First-principles data

Q: What does r²SCAN give for a neutral vacancy on the O sublattice in silver vanadium oxide AgV4O10 (No. 8) (O-rich limit)?
A: The formation energy is 2.31 eV.

Task: estimate the r²SCAN result for a neutral vacancy on the O sublattice in lutetium ruthenium oxide Lu2Ru2O7 (No. 227) (O-rich limit).
Answer: formation energy 3.88 eV

Q: What does r2SCAN+rVV10 give for a neutral vacancy on the Ag sublattice in Ag2In2Se3S (No. 5) (Ag-rich limit)?
A: The formation energy is 0.79 eV.

Q: What does r²SCAN give for a neutral N vacancy in AlTi7N8 (Fm-3m) (N-rich)?
A: The formation energy is 2.98 eV.

Task: estimate the r2SCAN+rVV10 result for a neutral vacancy on the Se sublattice in terbium tin selenide Tb4SnSe3 (No. 139) (Se-rich limit).
Answer: formation energy 4.82 eV

Q: What does r²SCAN give for a neutral vacancy on the Ga sublattice in intermetallic RaPd6Ga4 (No. 187) (Ga-rich limit)?
A: The formation energy is 1.04 eV.

Q: What does r²SCAN give for a neutral Zn vacancy in Zn5SeS4 (I-4m2) (Zn-rich)?
A: The formation energy is 4.07 eV.

Task: estimate the r²SCAN result for a neutral vacancy on the Pd sublattice in B2 PdCu (Pd-rich limit).
Answer: formation energy 1.35 eV

Task: estimate the r2SCAN+rVV10 result for a neutral Se vacancy in AgIn2AsSe2 (I-4m2) (Se-rich).
Answer: formation energy 2.41 eV

Q: What does r2SCAN+U give for a neutral vacancy on the Fe sublattice in iron chromium vanadium oxide Fe3CrV4O16 (No. 5) (Fe-rich limit)?
A: The formation energy is 6.65 eV.

Task: estimate the r2SCAN+rVV10 result for a neutral vacancy on the N sublattice in orthorhombic ZnSnN2 (No. 33) (N-rich limit).
Answer: formation energy 0.95 eV

Task: estimate the r²SCAN result for a neutral vacancy on the In sublattice in intermetallic Na3AgIn2 (No. 227) (In-rich limit).
Answer: formation energy 1.16 eV

Task: estimate the r²SCAN result for a neutral vacancy on the O sublattice in BIBO (BiB3O6) (O-rich limit).
Answer: formation energy 4.88 eV

Q: What does HSE give for a neutral O vacancy in KLaO2 (R-3m) (O-rich)?
A: The formation energy is 6.49 eV.

Q: What does r2SCAN+rVV10 give for a neutral vacancy on the Se sublattice in In2Te2Se (No. 9) (Se-rich limit)?
A: The formation energy is 2.41 eV.

Task: estimate the r²SCAN result for a neutral vacancy on the O sublattice in bismuth iridium oxide BiIrO4 (No. 14) (O-rich limit).
Answer: formation energy 1.90 eV